Simulation summary

r²SCAN+rVV10 predicts that a-Se-Ge-S (9 at.% Ge and 8 at.% S, balance Se) (remark: a learned potential made the glass) has a harmonic c_V at 100 K of 0.231 J/g·K, a harmonic c_V at 150 K of 0.274 J/g·K, a harmonic c_V at 200 K of 0.296 J/g·K, a harmonic c_V at 250 K of 0.308 J/g·K, a harmonic c_V at room temperature of 0.316 J/g·K and a harmonic c_V at 400 K of 0.323 J/g·K.